DFT results

[DFT (r2SCAN)] MnZnB (Cmcm): formation energy = -0.22 eV per atom
[DFT (r2SCAN)] Cs2KTlF6 (C2/m): theoretical least direct gap = 4.78 eV, theoretical band gap with spin-orbit coupling = 4.56 eV